DFT results

## Co6Cu (11-20) (space group R-3m, no. 166), film thickness 6.1 Å
DFT (PBEsol) results
surface energy γ: 2.8 J m-2